First-principles data

## Al6As5Sb [Pm], Vac_As^0 center (site 2 of 5), supercell of 24 atoms
r2SCAN0 results
remark: doubtful: a missing or small moment may come from starting with too little spin, or none
total spin magnetic moment of the cell: 0.000 Bohr magnetons
largest atomic spin magnetic moment: 0.000 Bohr magnetons

## silver copper tin selenide (Ag2CuSnSe4) [I-4], Co_Cu center, substitution level 1/4
HSE06 results
total spin magnetic moment of the cell: 2.36 Bohr magnetons
largest atomic spin magnetic moment: 2.526 Bohr magnetons

## yttrium nickel iodide (Y6NiI10) [P-1], Ti_Y center (site 1 of 3), substitution level 1/12
PBEsol results
total spin magnetic moment of the cell: 1 Bohr magnetons
largest atomic spin magnetic moment: 0.769 Bohr magnetons

## trirutile-type NiTa2O6, In_Ta center, substitution level 1/8
r²SCAN results
total spin magnetic moment of the cell: 6 Bohr magnetons
largest atomic spin magnetic moment: 1.668 Bohr magnetons

## shcherbinaite (V2O5), P_O center (1-fold site), substitution level 1/20
HSE06 results
total spin magnetic moment of the cell: 5 Bohr magnetons
largest atomic spin magnetic moment: 1.617 Bohr magnetons

## delafossite ScCuO2 [R-3m], Pt_Sc center, substitution level 1/7
revPBE0 results
total spin magnetic moment of the cell: 1 Bohr magnetons
largest atomic spin magnetic moment: 0.607 Bohr magnetons

## stannite Cu2CdSiTe4, Ru_Cd center, substitution level 1/4
DD-r2SCANH results
remark: doubtful
total spin magnetic moment of the cell: 2 Bohr magnetons
largest atomic spin magnetic moment: 1.210 Bohr magnetons

## silver aluminum tin selenide (AgAlSnSe4) [I-4], As_Se center, substitution level 1/20
PBEsol results
total spin magnetic moment of the cell: 1 Bohr magnetons
largest atomic spin magnetic moment: 0.298 Bohr magnetons